Computed values

Q: What does hybrid DFT (HSE06) give for a neutral W-on-Pt antisite (site 2 of 5) in WRhPt14 in #123 (32-site supercell, all Δμ = 0 relative to the elemental phases) (remark: doubtful: it includes the strain energy of another functional's geometry)?
A: The E_f is -0.12 eV.